Relaxed structures from a DFT study of interstitial Ta in Al2O3 (R-3c)

They can include metastable forms and reference structures, such as a clean host or a free molecule. Learned potentials proposed many of the starting structures, and made any amorphous part.

A periodic cell (Al76O114Ta, charge +2, net moment 1 μB), relaxed in HSE06:
191
Lattice="4.7596 10.9917 -4.3321 7.1393 -9.6178 -4.3321 -11.8989 -1.374 -4.3321" pbc="T T T"
Al 0.01 0.019 -11.064
Al -2.367 -4.144 -10.667
Al 0.053 -2.72 -10.572
Al -2.372 1.379 -10.592
Al 2.378 1.372 -10.585
O -0.73 -1.266 -9.75
O -3.298 0 -9.754
O 6.183 0.038 -9.752
O -3.092 2.856 -9.752
O -3.102 5.38 -9.753
O -3.096 -5.432 -9.688
O -0.887 -4.096 -9.688
O -3.141 -2.859 -9.692
O 1.667 -2.855 -9.737
O 4.03 -1.256 -9.745
O 1.456 -0.001 -9.745
O -0.726 1.26 -9.747
O 4.017 1.273 -9.74
O 1.646 2.86 -9.746
O -0.923 4.121 -9.746
Al -4.786 -5.509 -8.891
Al 0.028 -5.516 -8.889
Al 2.384 -1.369 -8.898
Al -2.377 -1.348 -8.893
Al 7.004 -1.333 -8.912
Al -4.716 2.713 -8.911
Al -0.008 2.744 -8.908
Al 4.762 2.753 -8.909
Al -2.379 6.862 -8.911
Al -4.752 -8.245 -8.419
Al 2.379 -4.115 -8.419
Al -4.762 -0.006 -8.42
Al 0.008 0.004 -8.421
Al 4.716 0.035 -8.419
Al 9.482 0.151 -8.435
Al -2.384 4.116 -8.431
Al 2.377 4.095 -8.436
Al -4.711 8.263 -8.418
Al -2.38 -4.121 -8.223
O -3.831 -9.614 -7.576
O -1.65 -8.358 -7.582
O -6.407 -8.337 -7.589
O -4.038 -6.758 -7.58
O 0.728 -6.762 -7.582
O -6.22 -5.492 -7.583
O -1.45 -5.508 -7.552
O 3.289 -5.499 -7.589
O -4.045 -4.235 -7.553
O 0.733 -4.24 -7.58
O 5.448 -4.24 -7.579
O -6.412 -2.638 -7.583
O -1.642 -2.624 -7.553
O 3.103 -2.633 -7.576
O 7.723 -2.641 -7.612
O -3.832 -1.371 -7.583
O 0.924 -1.373 -7.584
O 5.638 -1.344 -7.579
O 10.468 -1.225 -7.61
O -6.409 -0.123 -7.577
O -1.646 -0.112 -7.584
O 3.092 -0.108 -7.577
O 7.852 -0.104 -7.561
O -4.017 1.474 -7.589
O 0.726 1.487 -7.582
O 5.484 1.493 -7.579
O 10.262 1.535 -7.581
O -6.183 2.71 -7.578
O -1.456 2.748 -7.585
O 3.298 2.747 -7.576
O 8.067 2.757 -7.584
O -4.029 4.003 -7.584
O 0.73 4.013 -7.579
O 5.498 4 -7.593
O -6.409 5.625 -7.558
O -1.667 5.603 -7.593
O 3.141 5.606 -7.637
O 0.888 6.843 -7.641
O -3.832 6.869 -7.58
O -1.652 8.135 -7.576
O -6.373 8.152 -7.578
O -4.021 9.74 -7.576
Al -0.053 5.468 -6.758
Al 4.805 5.461 -6.753
Al -7.142 -6.87 -6.744
Al -2.387 -6.897 -6.741
Al 2.382 -6.869 -6.744
Al -4.779 -2.729 -6.743
Al 0.028 -2.741 -6.742
Al 4.74 -2.743 -6.732
Al -7.127 1.35 -6.73
Al -2.377 1.375 -6.745
Al 2.373 1.368 -6.737
Al 7.136 1.394 -6.733
Al -4.743 5.489 -6.731
Al 2.367 6.89 -6.66
Al -2.381 9.627 -6.737
Al 2.368 -9.595 -6.267
Al -4.787 -5.504 -6.255
Al 0.02 -5.515 -6.254
Al 4.753 -5.489 -6.26
Al -7.142 -1.376 -6.254
Al 2.382 -1.375 -6.254
Al -2.372 -1.348 -6.256
Al -4.758 2.738 -6.261
Al -0.009 2.729 -6.266
Al 4.763 2.727 -6.265
Al -2.397 6.875 -6.266
Al 7.159 6.864 -6.265
Al 7.094 -1.34 -6.245
Al -9.519 2.68 -6.242
O 4.033 -9.666 -5.424
O 1.649 -8.122 -5.421
O 6.414 -8.125 -5.418
O -0.927 -6.874 -5.414
O 3.832 -6.85 -5.421
O -3.117 -5.62 -5.444
O 1.653 -5.606 -5.414
O 6.409 -5.606 -5.422
O -5.493 -4.004 -5.417
O -0.714 -4.01 -5.444
O 4.032 -4.006 -5.415
O 1.46 -2.752 -5.414
O -8.049 -2.746 -5.408
O -3.309 -2.736 -5.445
O 6.223 -2.746 -5.419
O -10.241 -1.491 -5.412
O -5.487 -1.482 -5.415
O -0.722 -1.486 -5.417
O 4.031 -1.487 -5.412
O -7.866 0.108 -5.41
O -3.109 0.114 -5.415
O 1.647 0.093 -5.408
O 6.402 0.121 -5.405
O -10.445 1.355 -5.404
O -5.683 1.371 -5.415
O -0.928 1.37 -5.422
O 3.832 1.364 -5.413
O -7.868 2.633 -5.414
O -3.118 2.625 -5.422
O 1.637 2.587 -5.416
O 6.415 2.628 -5.418
O -5.488 4.23 -5.422
O -0.766 4.213 -5.419
O 4.048 4.225 -5.436
O 1.432 5.348 -5.388
O -3.307 5.496 -5.418
O 6.261 5.465 -5.418
O -0.73 6.739 -5.44
O 4.174 6.763 -5.386
O 6.451 8.361 -5.418
O 1.546 8.489 -5.398
O 3.829 9.632 -5.44
Al -2.379 -4.123 -4.773
Al 4.767 -8.181 -4.578
Al 2.388 -4.126 -4.575
Al -9.516 -0.007 -4.565
Al -4.759 0.009 -4.576
Al -0.007 0.001 -4.579
Al 4.757 -0.002 -4.567
Al 2.418 3.97 -4.562
Al -2.428 4.102 -4.579
Al 4.858 8.343 -4.575
Ta 2.38 6.87 -4.331
Al 2.383 -6.869 -4.099
Al -4.787 -2.729 -4.108
Al 0.027 -2.736 -4.106
Al 4.752 -2.744 -4.09
Al 2.373 1.311 -4.087
Al -7.14 1.364 -4.089
Al -2.382 1.381 -4.1
Al -0.099 5.396 -4.091
Al 4.895 5.454 -4.085
O 3.108 -5.384 -3.253
O -1.663 -2.813 -3.309
O -4.03 -1.26 -3.251
O -1.454 0.018 -3.261
O -4.032 1.265 -3.255
O -1.657 2.864 -3.254
O 3.214 5.248 -3.267
O 0.917 -4.124 -3.246
O 3.108 -2.865 -3.25
O 0.731 -1.265 -3.244
O -6.215 0.002 -3.25
O 3.308 -0.021 -3.244
O 0.726 1.254 -3.247
O 3.107 2.795 -3.241
O 0.931 4.107 -3.226
Al 2.387 -1.381 -2.405
Al -2.38 -1.307 -2.423
Al -0.015 2.734 -2.399
Al 0.015 0.013 -1.934

A periodic cell (Al76O114Ta, charge +1, net moment 2 μB), relaxed in HSE06:
191
Lattice="4.7596 10.9917 -4.3321 7.1393 -9.6178 -4.3321 -11.8989 -1.374 -4.3321" pbc="T T T"
Al 0.006 -0.004 -11.079
Al 0.002 -2.75 -10.6
Al -2.356 1.386 -10.604
Al 2.375 1.375 -10.589
O -0.924 -4.121 -9.756
O -3.105 -2.862 -9.758
O 1.653 -2.845 -9.758
O -0.714 -1.268 -9.763
O 4.033 -1.265 -9.751
O -3.277 -0.029 -9.811
O 1.461 -0.001 -9.753
O -0.724 1.26 -9.752
O -3.109 2.861 -9.758
O -3.109 5.379 -9.756
O -3.123 -5.374 -9.75
O 6.211 -0.012 -9.722
O 4.025 1.255 -9.749
O 1.654 2.857 -9.744
O -0.924 4.102 -9.75
Al -4.768 -5.503 -8.905
Al -0.002 -5.483 -8.909
Al -2.334 -1.404 -8.909
Al 2.379 -1.375 -8.911
Al 7.149 -1.399 -8.91
Al 0.01 2.742 -8.905
Al -4.757 2.801 -8.909
Al 4.735 2.751 -8.91
Al -2.39 6.859 -8.909
Al -4.76 -0.001 -8.804
Al -4.758 -8.245 -8.425
Al -2.377 -4.137 -8.427
Al 2.389 -4.117 -8.431
Al 0.02 -0.003 -8.437
Al 4.744 -0.021 -8.425
Al 9.544 -0.006 -8.425
Al -2.368 4.13 -8.427
Al 2.38 4.121 -8.425
Al -4.769 8.247 -8.431
O -3.84 -9.619 -7.583
O -6.412 -8.356 -7.585
O -1.665 -8.353 -7.573
O -4.032 -6.775 -7.578
O 0.726 -6.759 -7.577
O -6.221 -5.507 -7.589
O -1.455 -5.5 -7.58
O 3.305 -5.493 -7.584
O -4.026 -4.282 -7.583
O 0.744 -4.246 -7.586
O 5.49 -4.232 -7.583
O -1.588 -2.674 -7.59
O -6.432 -2.646 -7.616
O 3.111 -2.636 -7.592
O 7.87 -2.637 -7.585
O -3.744 -1.562 -7.576
O 0.936 -1.377 -7.59
O 5.685 -1.384 -7.587
O 10.443 -1.374 -7.585
O -6.618 -0.1 -7.576
O -1.632 -0.127 -7.616
O 3.109 -0.115 -7.586
O 7.875 -0.124 -7.614
O 0.739 1.485 -7.59
O 5.476 1.484 -7.614
O 10.254 1.491 -7.587
O -3.915 1.658 -7.576
O 3.302 2.745 -7.585
O -6.214 2.77 -7.616
O -1.418 2.774 -7.583
O 8.068 2.758 -7.614
O 0.744 4.016 -7.578
O 5.48 4.011 -7.587
O -4.03 4.081 -7.59
O -6.415 5.619 -7.59
O -1.65 5.61 -7.58
O 3.111 5.604 -7.583
O -3.834 6.887 -7.586
O 0.926 6.854 -7.573
O -6.413 8.132 -7.592
O -1.65 8.128 -7.577
O -4.035 9.729 -7.584
Al 7.14 1.373 -6.922
Al -7.144 -6.868 -6.743
Al -2.381 -6.871 -6.736
Al 2.38 -6.844 -6.731
Al -4.796 -2.863 -6.742
Al 0.047 -2.77 -6.747
Al 4.755 -2.752 -6.747
Al 9.525 -2.746 -6.743
Al -2.262 1.398 -6.742
Al 2.38 1.366 -6.743
Al -7.219 1.462 -6.743
Al -4.765 5.545 -6.747
Al 0.001 5.493 -6.736
Al 4.76 5.5 -6.747
Al -2.403 9.603 -6.731
Ta -4.759 -0.001 -6.501
Al -4.754 -5.548 -6.257
Al -0.005 -5.5 -6.261
Al 4.765 -5.494 -6.257
Al -2.299 -1.464 -6.261
Al -7.256 -1.4 -6.261
Al 2.379 -1.376 -6.268
Al 7.139 -1.402 -6.272
Al -9.565 2.767 -6.257
Al 0.042 2.777 -6.257
Al 4.737 2.76 -6.272
Al -4.722 2.86 -6.261
Al -2.374 6.865 -6.261
Al 2.38 6.863 -6.257
Al 7.139 6.87 -6.268
Al 2.38 -9.619 -6.082
O 6.374 0.102 -5.479
O 6.422 2.671 -5.479
O 4.044 -9.731 -5.39
O 1.645 -8.123 -5.39
O 6.411 -8.131 -5.418
O -0.924 -6.873 -5.418
O 3.835 -6.863 -5.417
O -3.103 -5.621 -5.414
O 1.65 -5.61 -5.419
O 6.409 -5.61 -5.412
O -5.488 -4.084 -5.413
O -0.722 -4.02 -5.414
O 4.03 -4.014 -5.421
O -8.1 -2.776 -5.42
O -3.305 -2.772 -5.388
O 1.471 -2.758 -5.426
O 6.214 -2.753 -5.42
O -5.603 -1.661 -5.428
O -10.258 -1.488 -5.414
O -0.685 -1.507 -5.42
O 4.021 -1.497 -5.431
O -7.886 0.125 -5.388
O -2.9 0.098 -5.428
O 1.655 0.111 -5.424
O -10.454 1.375 -5.414
O -0.859 1.409 -5.413
O 3.836 1.371 -5.426
O -5.775 1.56 -5.428
O -3.087 2.644 -5.388
O 1.669 2.642 -5.417
O -7.93 2.671 -5.413
O -0.72 4.243 -5.414
O 4.029 4.237 -5.42
O -5.492 4.28 -5.42
O -3.298 5.504 -5.414
O 1.458 5.497 -5.412
O 6.214 5.509 -5.431
O -0.726 6.756 -5.418
O 4.03 6.759 -5.421
O 6.397 8.347 -5.426
O 1.66 8.352 -5.417
O 3.838 9.618 -5.418
Al 4.776 -8.226 -4.578
Al -2.371 -4.141 -4.567
Al 2.38 -4.122 -4.579
Al -9.538 0 -4.567
Al 0.014 -0.006 -4.577
Al 4.712 -0.026 -4.577
Al -2.368 4.137 -4.567
Al 2.38 4.131 -4.572
Al 4.76 8.242 -4.579
Al -4.759 -0.002 -4.199
Al 2.371 -6.848 -4.093
Al -4.762 -2.804 -4.094
Al 0.001 -2.76 -4.099
Al 4.749 -2.766 -4.105
Al -7.185 1.402 -4.094
Al -2.331 1.398 -4.094
Al 2.366 1.377 -4.095
Al 0 5.494 -4.093
Al 4.751 5.512 -4.105
O 3.107 -5.385 -3.253
O 0.923 -4.126 -3.26
O -1.649 -2.866 -3.252
O 3.101 -2.871 -3.257
O 0.712 -1.271 -3.254
O 3.24 -0.037 -3.258
O 3.066 2.879 -3.251
O 3.103 5.391 -3.257
O -4.042 -1.3 -3.192
O -6.242 0.027 -3.192
O -1.455 0.001 -3.245
O -3.993 1.269 -3.192
O 0.726 1.26 -3.248
O -1.64 2.869 -3.241
O 0.909 4.129 -3.245
Al -2.356 -1.389 -2.399
Al 2.339 -1.405 -2.414
Al 0.001 2.748 -2.404
Al 0.001 0.005 -1.929

A periodic cell (Al76O114Ta, net moment 1 μB), relaxed in HSE06:
191
Lattice="4.7596 10.9917 -4.3321 7.1393 -9.6178 -4.3321 -11.8989 -1.374 -4.3321" pbc="T T T"
O -1.708 -2.459 -11.504
Al -0.004 0.008 -11.057
Al -2.458 -3.947 -10.657
Al -0.028 -2.715 -10.618
Al -2.366 1.384 -10.582
Al 2.37 1.366 -10.595
O 1.642 2.855 -9.754
O -3.105 -5.374 -9.696
O -0.935 -4.08 -9.653
O 1.635 -2.857 -9.75
O 4.018 -1.264 -9.743
O -0.705 -1.223 -9.669
O -3.297 0.01 -9.726
O 1.459 0.004 -9.746
O 6.163 0.039 -9.739
O -0.724 1.279 -9.737
O 4.009 1.267 -9.748
O -3.07 2.857 -9.733
O -0.919 4.131 -9.733
O -3.099 5.387 -9.738
O -3.253 -2.831 -9.525
Al -4.777 -5.49 -8.886
Al 0.002 -5.493 -8.901
Al 2.364 -1.381 -8.907
Al -2.378 -1.334 -8.864
Al 7.044 -1.3 -8.865
Al -4.698 2.704 -8.896
Al -0.008 2.75 -8.897
Al 4.768 2.741 -8.921
Al -2.389 6.878 -8.89
Al 2.379 4.077 -8.451
Al -4.749 -8.231 -8.424
Al 2.373 -4.118 -8.427
Al -4.77 -0.006 -8.395
Al 0.003 0.005 -8.41
Al 4.71 0.022 -8.42
Al 9.468 0.112 -8.358
Al -2.374 4.132 -8.409
Al -4.794 8.236 -8.412
Al -2.392 -4.114 -8.226
O 3.169 5.561 -7.702
O -3.837 -9.613 -7.58
O -1.654 -8.36 -7.585
O -6.399 -8.321 -7.583
O -4.036 -6.753 -7.58
O 0.727 -6.756 -7.586
O -6.221 -5.489 -7.569
O 3.302 -5.489 -7.586
O 0.73 -4.237 -7.576
O 5.482 -4.222 -7.577
O -6.418 -2.639 -7.558
O 3.095 -2.637 -7.577
O 0.925 -1.371 -7.567
O 5.611 -1.339 -7.561
O -6.419 -0.121 -7.556
O -1.648 -0.098 -7.551
O 3.082 -0.113 -7.578
O -4.008 1.477 -7.573
O 0.724 1.486 -7.576
O 5.476 1.483 -7.575
O 10.255 1.563 -7.568
O -6.163 2.702 -7.58
O 3.296 2.722 -7.598
O -1.452 2.758 -7.566
O 8.069 2.777 -7.562
O -4.015 4.009 -7.563
O 0.733 4.005 -7.589
O 5.524 3.962 -7.629
O -6.416 5.593 -7.572
O -1.645 5.615 -7.565
O 0.944 6.848 -7.613
O -3.843 6.873 -7.578
O -6.458 8.129 -7.587
O -1.647 8.134 -7.558
O -4.043 9.723 -7.577
O -1.457 -5.507 -7.547
O -4.053 -4.241 -7.511
O -1.653 -2.617 -7.522
O 7.745 -2.551 -7.515
O -3.844 -1.341 -7.523
O 7.787 -0.051 -7.517
Al 4.841 5.39 -6.799
Al -7.136 -6.867 -6.73
Al -2.388 -6.894 -6.745
Al 2.384 -6.864 -6.748
Al -4.78 -2.725 -6.712
Al 0.019 -2.741 -6.734
Al 4.736 -2.745 -6.729
Al -7.141 1.364 -6.736
Al -2.373 1.386 -6.722
Al 2.367 1.364 -6.735
Al 7.133 1.42 -6.711
Al -4.772 5.502 -6.737
Al 0.004 5.484 -6.729
Al -2.392 9.625 -6.735
Al 2.483 6.788 -6.591
Al 0.015 -5.515 -6.26
Al 4.763 -5.482 -6.261
Al 2.375 -1.374 -6.253
Al -4.757 2.747 -6.251
Al 0 2.746 -6.252
Al 4.767 2.676 -6.271
Al -9.505 2.759 -6.285
Al 7.154 6.85 -6.259
Al 2.379 -9.605 -6.246
Al -4.783 -5.494 -6.242
Al -7.151 -1.376 -6.233
Al -2.378 -1.345 -6.229
Al 7.055 -1.309 -6.211
Al -2.378 6.872 -6.246
O 4.256 6.546 -5.56
O 4.082 4.129 -5.479
O 1.505 5.36 -5.471
O 4.024 -9.624 -5.402
O 1.654 -8.125 -5.428
O 6.423 -8.088 -5.416
O -0.921 -6.893 -5.436
O 3.841 -6.844 -5.419
O -3.116 -5.623 -5.44
O 1.658 -5.61 -5.425
O 6.413 -5.582 -5.417
O -5.493 -4.002 -5.388
O -0.717 -4.011 -5.442
O 4.027 -4.006 -5.416
O -8.072 -2.751 -5.4
O 1.46 -2.752 -5.414
O -3.307 -2.736 -5.413
O 6.194 -2.736 -5.39
O -10.249 -1.483 -5.412
O -5.495 -1.485 -5.389
O -0.724 -1.486 -5.403
O 4.016 -1.489 -5.399
O -7.867 0.109 -5.399
O -3.109 0.125 -5.393
O 1.637 0.094 -5.403
O 6.374 0.137 -5.364
O 3.824 1.335 -5.417
O -10.432 1.391 -5.413
O -5.682 1.373 -5.407
O -0.923 1.382 -5.408
O -7.868 2.641 -5.415
O -3.107 2.642 -5.408
O 1.646 2.59 -5.416
O 6.422 2.618 -5.408
O -5.493 4.233 -5.41
O -0.729 4.238 -5.407
O 6.327 5.416 -5.433
O -3.305 5.504 -5.409
O -0.7 6.762 -5.403
O 6.403 8.346 -5.432
O 3.829 9.722 -5.437
O 1.514 8.595 -5.324
Al -2.378 -4.132 -4.717
Al 4.704 8.224 -4.723
Al 4.778 -8.186 -4.568
Al 2.387 -4.128 -4.574
Al -9.522 0.002 -4.573
Al -4.761 0.01 -4.557
Al -0.016 -0.001 -4.564
Al 2.461 4.005 -4.598
Al -2.387 4.128 -4.571
Al 4.739 -0.007 -4.542
Ta 2.501 6.943 -4.288
Al 2.405 -6.872 -4.111
Al -4.762 -2.738 -4.071
Al 0.026 -2.746 -4.098
Al 4.75 -2.745 -4.08
Al 2.367 1.321 -4.084
Al -7.14 1.372 -4.092
Al -2.381 1.386 -4.081
Al 4.89 5.434 -4.129
Al -0.007 5.488 -4.07
O 3.128 -5.386 -3.259
O 0.95 -4.151 -3.284
O -1.639 -2.842 -3.279
O -1.463 0.017 -3.256
O -4.035 1.275 -3.253
O 3.256 5.155 -3.34
O 3.111 -2.866 -3.241
O -4.028 -1.253 -3.23
O 0.731 -1.265 -3.246
O -6.221 0.005 -3.244
O 3.298 -0.025 -3.235
O 0.721 1.264 -3.243
O 3.104 2.766 -3.241
O -1.647 2.876 -3.246
O 0.939 4.135 -3.235
Al 2.375 -1.387 -2.395
Al -2.378 -1.335 -2.351
Al 0.007 2.768 -2.4
Al 0.007 0.043 -1.93

A periodic cell (Al76O114Ta, charge -1, net moment 2 μB), relaxed in HSE06:
191
Lattice="4.7596 10.9917 -4.3321 7.1393 -9.6178 -4.3321 -11.8989 -1.374 -4.3321" pbc="T T T"
Al 0.034 -0.004 -11.073
Al 2.397 1.386 -10.696
Al 0.01 -2.757 -10.571
Al -2.365 1.39 -10.48
O -3.109 -2.85 -9.767
O -0.713 -1.274 -9.76
O 1.465 0.006 -9.757
O 4.04 1.25 -9.754
O 1.657 2.861 -9.756
O -0.929 4.152 -9.764
O -3.109 -5.321 -9.744
O -0.915 -4.117 -9.728
O 1.66 -2.871 -9.728
O 4.038 -1.288 -9.725
O -3.318 0.001 -9.748
O 6.201 -0.019 -9.746
O -0.709 1.27 -9.724
O -3.136 2.872 -9.748
O -3.112 5.385 -9.749
O -3.289 -7.991 -9.601
Al -2.374 -1.398 -8.956
Al -4.761 -5.454 -8.88
Al -0.004 -5.497 -8.898
Al 2.387 -1.369 -8.904
Al 7.138 -1.374 -8.907
Al -4.785 2.747 -8.929
Al 4.746 2.747 -8.924
Al 0.025 2.796 -8.859
Al -2.371 6.865 -8.898
Al -2.4 4.166 -8.45
Al -4.743 -8.15 -8.432
Al -2.381 -4.123 -8.42
Al 2.384 -4.116 -8.412
Al -4.798 -0.039 -8.441
Al 0.04 0.007 -8.446
Al 4.751 0.012 -8.428
Al 9.542 -0.039 -8.404
Al 2.387 4.119 -8.423
Al -4.729 8.212 -8.331
O -1.683 -0.183 -7.724
O -4.061 1.482 -7.651
O -1.484 2.811 -7.722
O -3.839 -9.62 -7.634
O 0.705 -6.754 -7.592
O -6.233 -5.45 -7.558
O -1.459 -5.485 -7.579
O 3.306 -5.495 -7.565
O -4.032 -4.214 -7.58
O 0.734 -4.231 -7.568
O 5.488 -4.163 -7.585
O -6.418 -2.642 -7.592
O -1.655 -2.65 -7.582
O 3.095 -2.627 -7.571
O 7.87 -2.614 -7.588
O -3.866 -1.424 -7.635
O 0.913 -1.368 -7.578
O 5.684 -1.353 -7.582
O 10.444 -1.397 -7.555
O -6.426 -0.12 -7.583
O 3.106 -0.109 -7.584
O 7.875 -0.105 -7.583
O 0.745 1.492 -7.567
O 5.51 1.486 -7.601
O -6.221 2.739 -7.587
O 3.364 2.742 -7.646
O -4.054 4.012 -7.599
O 0.735 4.045 -7.631
O 5.5 4.021 -7.584
O -6.404 5.583 -7.563
O -1.651 5.608 -7.574
O 3.117 5.607 -7.576
O -3.825 6.834 -7.556
O 0.93 6.867 -7.576
O -1.657 8.11 -7.569
O -6.398 -8.341 -7.5
O -1.638 -8.322 -7.537
O -4.041 -6.702 -7.525
O 10.233 1.464 -7.509
O 8.049 2.78 -7.531
O -6.4 8.079 -7.522
O -4.02 9.682 -7.532
Al -2.34 1.386 -7.188
Al 2.327 -6.84 -6.762
Al -7.17 1.366 -6.755
Al 0.012 5.455 -6.75
Al -2.38 -6.869 -6.729
Al -7.123 -6.837 -6.731
Al -4.788 -2.757 -6.743
Al -0.007 -2.74 -6.741
Al 4.748 -2.707 -6.741
Al 9.517 -2.734 -6.732
Al 2.422 1.409 -6.742
Al 7.129 1.373 -6.738
Al -4.756 5.477 -6.72
Al 4.765 5.499 -6.743
Al -2.415 9.587 -6.733
Al 2.291 -9.647 -6.262
Al -0.016 -5.482 -6.259
Al -7.177 -1.404 -6.275
Al -2.429 -1.412 -6.312
Al 7.132 -1.368 -6.263
Al -4.804 2.75 -6.277
Al 4.754 2.746 -6.269
Al 7.142 6.846 -6.268
Al 2.383 6.856 -6.255
Al -4.747 -5.491 -6.243
Al 4.834 -5.415 -6.224
Al 2.361 -1.343 -6.248
Al -9.509 2.824 -6.247
Al -2.369 6.852 -6.246
Al 0.101 2.642 -6.015
O -1.137 1.244 -5.86
O 1.883 2.824 -5.662
O -3.341 -0.003 -5.589
O -7.939 0.1 -5.451
O -3.174 2.712 -5.467
O 1.645 -8.121 -5.416
O 3.904 -6.925 -5.438
O -0.909 -6.841 -5.408
O -3.09 -5.589 -5.415
O 1.668 -5.611 -5.425
O -5.484 -4.021 -5.402
O -0.727 -3.99 -5.419
O 4.016 -3.988 -5.413
O -8.045 -2.791 -5.411
O -3.32 -2.758 -5.415
O 1.439 -2.728 -5.412
O 6.209 -2.722 -5.413
O -5.55 -1.531 -5.419
O -0.785 -1.452 -5.412
O 4.018 -1.482 -5.423
O 1.636 0.118 -5.402
O 6.397 0.112 -5.426
O -5.729 1.358 -5.429
O 3.857 1.361 -5.435
O 6.397 2.627 -5.426
O -7.865 2.65 -5.426
O -5.497 4.232 -5.409
O -0.722 4.208 -5.409
O 4.086 4.259 -5.418
O -3.3 5.489 -5.4
O 1.462 5.521 -5.411
O 6.227 5.491 -5.43
O -0.721 6.751 -5.416
O 4.036 6.752 -5.412
O 6.419 8.262 -5.405
O 1.653 8.367 -5.426
O 3.955 -9.689 -5.325
O 6.379 -5.53 -5.307
O 3.849 9.551 -5.316
O 6.415 -8.14 -5.25
O -10.251 -1.74 -5.242
Al -9.716 -0.017 -4.938
Al -2.502 1.254 -4.73
Al -2.378 -4.126 -4.574
Al 2.372 -4.109 -4.576
Al -4.874 -0.061 -4.585
Al 4.725 0.006 -4.58
Al -0.137 0.117 -4.625
Al 2.435 4.15 -4.602
Al -2.381 4.13 -4.547
Al 4.795 8.201 -4.537
Al 4.772 -8.226 -4.287
O 0.383 1.857 -4.295
Al 2.356 -6.869 -4.088
Al -4.773 -2.779 -4.087
Al 0.009 -2.713 -4.098
Al 4.75 -2.737 -4.094
Al -7.222 1.36 -4.096
Al 0.006 5.519 -4.096
Al 4.772 5.496 -4.095
Al 2.259 1.353 -3.997
O 3.124 -5.394 -3.271
O 0.922 -4.125 -3.271
O -1.634 -2.881 -3.258
O 3.099 -2.875 -3.254
O 3.312 -0.056 -3.254
O -6.275 -0.026 -3.264
O -4.156 1.241 -3.258
O 3.106 2.891 -3.28
O 0.98 4.201 -3.254
O -4.088 -1.288 -3.235
O 0.721 -1.239 -3.233
O -1.564 3.048 -3.16
O 3.135 5.414 -3.245
Al 0.194 2.675 -2.667
Al -2.357 -1.435 -2.444
Al 2.382 -1.426 -2.361
Ta -2.178 1.17 -2.426
O 1.305 1.236 -2.387
Al 0.065 -0.11 -1.837
